Computed values

r²SCAN + T-matrix and Boltzmann transport gives O at the As position (OAs) in GaAs (charge -1, O relaxed off the site, no free-carrier scattering, 1e20 defects/cm³) (remark: this method missed its lab check on dopants that give free carriers; the defect's scattering is probably a little low; rough, as a distortion around the defect is nearly unstable) a lattice thermal conductivity (LTC) at T = 200 K of 17.8 W/m·K, a lattice thermal conductivity (LTC) at T = 400 K of 12.1 W/m·K and a lattice thermal conductivity (LTC) at T = 600 K of 9.30 W/m·K.

PBEsol (partly with r²SCAN force constants) + T-matrix and Boltzmann transport gives Te at the C position (TeC) in 4H-SiC (4H polytype, quasi-cubic (k) C site, charge +2, no free-carrier scattering, 1e20 defects/cm³, averaged over directions) (remark: the same calculation in r2SCAN missed its lab check on dopants that give free carriers; the defect's scattering is probably a little low; from a small supercell, whose images affect the defect strongly) a lattice thermal conductivity (LTC) at T = 200 K of 188 W/m·K, a lattice thermal conductivity (LTC) at T = 400 K of 104 W/m·K and a lattice thermal conductivity (LTC) at T = 600 K of 76.0 W/m·K.

r²SCAN + T-matrix and Boltzmann transport gives Zn at the Be position (ZnBe) in alpha-BeO (neutral, 1e20 defects/cm³, averaged over directions) (remark: this method missed its lab check) a lattice thermal conductivity (LTC) at T = 200 K of 218 W/m·K, a lattice thermal conductivity (LTC) at T = 400 K of 139 W/m·K and a lattice thermal conductivity (LTC) at T = 600 K of 97.0 W/m·K.

HSE06 (partly with r²SCAN force constants) + T-matrix and Boltzmann transport gives N at the O position (NO) in ZnO (charge -1, no free-carrier scattering, 1e20 defects/cm³, averaged over directions) (remark: the same calculation in r2SCAN missed its lab check on dopants that give free carriers; the defect's scattering is probably a little low) a lattice thermal conductivity (LTC) at T = 200 K of 86.0 W/m·K, a lattice thermal conductivity (LTC) at T = 400 K of 35.5 W/m·K and a lattice thermal conductivity (LTC) at T = 600 K of 21.3 W/m·K.

PBEsol (partly with r²SCAN force constants) + T-matrix and Boltzmann transport predicts that La at the Ga position (LaGa) in GaP (neutral, 1e20 defects/cm³) (remark: the same calculation in r2SCAN missed its lab check; from a small supercell, whose images affect the defect strongly; rough, as an atom is too loosely held to be harmonic) has a lattice thermal conductivity (LTC) at T = 200 K of 32.7 W/m·K, a lattice thermal conductivity (LTC) at T = 400 K of 21.3 W/m·K and a lattice thermal conductivity (LTC) at T = 600 K of 16.2 W/m·K.

r²SCAN + T-matrix and Boltzmann transport gives Sc on Zn's site in ZnInGaO4 (space group R3m) (ordered model, charge +1, no free-carrier scattering, 1e20 defects/cm³, averaged over directions) (remark: this method missed its lab check on dopants that give free carriers; the defect's scattering is probably a little low; the real, disordered material conducts heat much less well) a lattice thermal conductivity (LTC) at T = 200 K of 40.6 W/m·K, a lattice thermal conductivity (LTC) at T = 400 K of 16.6 W/m·K and a lattice thermal conductivity (LTC) at T = 600 K of 10.6 W/m·K.

HSE06 (partly with r²SCAN force constants) + T-matrix and Boltzmann transport predicts that N at the Ge position (NGe) in zinc blende GeSi (space group F$\bar{4}$3m, No. 216) (ordered model, neutral, 1 unpaired electron, N relaxed off the site, 1e20 defects/cm³) (remark: the same calculation in r2SCAN missed its lab check; leaves out scattering by the defect's spin or reorientation; from a small supercell, whose images affect the defect strongly; the real, disordered material conducts heat much less well) has a lattice thermal conductivity (LTC) at T = 200 K of 66.9 W/m·K, a lattice thermal conductivity (LTC) at T = 400 K of 39.5 W/m·K and a lattice thermal conductivity (LTC) at T = 600 K of 30.1 W/m·K.

PBEsol (partly with r²SCAN force constants) + T-matrix and Boltzmann transport gives S on a lattice site (SGe) in Ge (charge +1, 1 unpaired electron, no free-carrier scattering, 1e20 defects/cm³) (remark: the same calculation in r2SCAN missed its lab check on dopants that give free carriers; leaves out scattering by the defect's spin or reorientation; from a small supercell, whose images affect the defect strongly; the host's gap nearly or wholly closes in this functional; sensitive to a small gap between the defect's levels) a lattice thermal conductivity (LTC) at T = 200 K of 45.9 W/m·K, a lattice thermal conductivity (LTC) at T = 400 K of 25.6 W/m·K and a lattice thermal conductivity (LTC) at T = 600 K of 17.4 W/m·K.

PBEsol (partly with r²SCAN force constants) + T-matrix and Boltzmann transport gives H at the O position (HO) in α-Al$_2$O$_3$ (charge +1, no free-carrier scattering, 1e20 defects/cm³, averaged over directions) (remark: the same calculation in r2SCAN missed its lab check on dopants that give free carriers; the defect's scattering is probably a little low) a lattice thermal conductivity (LTC) at T = 200 K of 60.5 W/m·K, a lattice thermal conductivity (LTC) at T = 400 K of 23.5 W/m·K and a lattice thermal conductivity (LTC) at T = 600 K of 15.2 W/m·K.

r²SCAN + T-matrix and Boltzmann transport gives Mn at an interstitial site (Mn$_{\mathrm{i}}$) in cubic diamond (C) (charge +1, no free-carrier scattering, 1e20 defects/cm³) (remark: this method missed its lab check on dopants that give free carriers; rough, as a distortion around the defect is nearly unstable) a lattice thermal conductivity (LTC) at T = 200 K of 513 W/m·K, a lattice thermal conductivity (LTC) at T = 400 K of 302 W/m·K and a lattice thermal conductivity (LTC) at T = 600 K of 284 W/m·K.

HSE06 (partly with r²SCAN force constants) + T-matrix and Boltzmann transport gives Ta at the B position (TaB) in BN (space group F$\bar{4}$3m, No. 216) (charge +2, no free-carrier scattering, 1e20 defects/cm³) (remark: the same calculation in r2SCAN missed its lab check on dopants that give free carriers; the defect's scattering is probably a little low; from a small supercell, whose images affect the defect strongly) a lattice thermal conductivity (LTC) at T = 200 K of 268 W/m·K, a lattice thermal conductivity (LTC) at T = 400 K of 255 W/m·K and a lattice thermal conductivity (LTC) at T = 600 K of 236 W/m·K.

HSE06 (partly with r²SCAN force constants) + T-matrix and Boltzmann transport gives Sb at the P position (SbP) in InP (neutral, 1e20 defects/cm³) (remark: the same calculation in r2SCAN missed its lab check) a lattice thermal conductivity (LTC) at T = 200 K of 44.9 W/m·K, a lattice thermal conductivity (LTC) at T = 400 K of 24.4 W/m·K and a lattice thermal conductivity (LTC) at T = 600 K of 16.6 W/m·K.

HSE06 (partly with r²SCAN force constants) + T-matrix and Boltzmann transport gives Ti at the Al position (TiAl) in cubic AlP (charge +1, no free-carrier scattering, 1e20 defects/cm³) (remark: the same calculation in r2SCAN missed its lab check on dopants that give free carriers; the defect's scattering is probably a little low) a lattice thermal conductivity (LTC) at T = 200 K of 86.4 W/m·K, a lattice thermal conductivity (LTC) at T = 400 K of 46.4 W/m·K and a lattice thermal conductivity (LTC) at T = 600 K of 32.2 W/m·K.

r²SCAN + T-matrix and Boltzmann transport gives C at an interstitial site (C$_{\mathrm{i}}$) in AlN (charge +2, no free-carrier scattering, 1e20 defects/cm³, averaged over directions) (remark: this method missed its lab check on dopants that give free carriers; the defect's scattering is probably a little low) a lattice thermal conductivity (LTC) at T = 200 K of 155 W/m·K, a lattice thermal conductivity (LTC) at T = 400 K of 91.3 W/m·K and a lattice thermal conductivity (LTC) at T = 600 K of 67.9 W/m·K.

When Ga2O3 (C2/m) is measured, the thermal conductivity is 21 W/(m K) (β). PBEsol (partly with r²SCAN force constants) + Boltzmann transport (3- and 4-phonon and isotope scattering) gives β-Ga2O3 (space group C2/m) (averaged over directions) (remark: not checked against measurements) a lattice thermal conductivity (LTC) at T = 200 K of 28.7 W/m·K, a lattice thermal conductivity (LTC) at T = 300 K of 17.0 W/m·K, a lattice thermal conductivity (LTC) at T = 400 K of 12.2 W/m·K and a lattice thermal conductivity (LTC) at T = 600 K of 7.81 W/m·K.

PBEsol (partly with r²SCAN force constants) + T-matrix and Boltzmann transport gives P at the Si position (PSi) in beta-Si$_3$N$_4$ (charge -1, P relaxed off the site, like an interstitial beside a vacancy, no free-carrier scattering, 1e20 defects/cm³, averaged over directions) (remark: the same calculation in r2SCAN missed its lab check on dopants that give free carriers; the defect's scattering is probably a little low; this method makes the pure crystal's conductivity far too high) a lattice thermal conductivity (LTC) at T = 200 K of 136 W/m·K, a lattice thermal conductivity (LTC) at T = 400 K of 70.6 W/m·K and a lattice thermal conductivity (LTC) at T = 600 K of 48.5 W/m·K.

r²SCAN + T-matrix and Boltzmann transport predicts that interstitial C in diamond cubic Si (space group Fd-3m) (neutral, 1e20 defects/cm³) (remark: this method missed its lab check; rough, as its electronic state depends on the k-points; rough, as an atom is too loosely held to be harmonic) has a lattice thermal conductivity (LTC) at T = 200 K of 94.7 W/m·K, a lattice thermal conductivity (LTC) at T = 400 K of 54.6 W/m·K and a lattice thermal conductivity (LTC) at T = 600 K of 39.5 W/m·K.

PBEsol (partly with r²SCAN force constants) + T-matrix and Boltzmann transport predicts that interstitial Fe in cubic BAs (space group F-43m) (neutral, 2 unpaired electrons, 1e20 defects/cm³) (remark: the same calculation in r2SCAN missed its lab check; leaves out scattering by the defect's spin or reorientation; from a small supercell, whose images affect the defect strongly) has a lattice thermal conductivity (LTC) at T = 200 K of 214 W/m·K, a lattice thermal conductivity (LTC) at T = 400 K of 120 W/m·K and a lattice thermal conductivity (LTC) at T = 600 K of 92.1 W/m·K.

r²SCAN + T-matrix and Boltzmann transport gives Mg at the Zr position (MgZr) in monoclinic ZrO$_2$ (space group P2$_1$/c, No. 14) (charge -2, no free-carrier scattering, 1e20 defects/cm³, averaged over directions) (remark: this method missed its lab check on dopants that give free carriers; the defect's scattering is probably a little low; the host's anharmonic force constants fit less well than usual) a lattice thermal conductivity (LTC) at T = 200 K of 13.5 W/m·K, a lattice thermal conductivity (LTC) at T = 400 K of 7.16 W/m·K and a lattice thermal conductivity (LTC) at T = 600 K of 5.11 W/m·K.

In experiments on AlAs (F-43m), the thermal conductivity is 0.8 W/(cm K) (zincblende). PBEsol (partly with r²SCAN force constants) + Boltzmann transport (3- and 4-phonon and isotope scattering) predicts that zinc-blende AlAs (space group F-43m) (remark: only informally compared with measurements) has a lattice thermal conductivity (LTC) at T = 200 K of 122 W/m·K, a lattice thermal conductivity (LTC) at T = 300 K of 70.5 W/m·K, a lattice thermal conductivity (LTC) at T = 400 K of 48.2 W/m·K and a lattice thermal conductivity (LTC) at T = 600 K of 28.2 W/m·K.

In experiments on MgO (Fm-3m), the thermal conductivity is 37.7 W/(m K) (298 K). HSE06 (partly with r²SCAN force constants) + Boltzmann transport (3- and 4-phonon and isotope scattering) predicts that MgO (remark: not checked against measurements) has a lattice thermal conductivity (LTC) at T = 200 K of 90.2 W/m·K, a lattice thermal conductivity (LTC) at T = 300 K of 54.9 W/m·K, a lattice thermal conductivity (LTC) at T = 400 K of 39.2 W/m·K and a lattice thermal conductivity (LTC) at T = 600 K of 24.1 W/m·K.

r²SCAN + T-matrix and Boltzmann transport predicts that B at the Ga position (BGa) in GaN (neutral, 1e20 defects/cm³, averaged over directions) (remark: this method missed its lab check) has a lattice thermal conductivity (LTC) at T = 200 K of 240 W/m·K, a lattice thermal conductivity (LTC) at T = 400 K of 115 W/m·K and a lattice thermal conductivity (LTC) at T = 600 K of 78.1 W/m·K.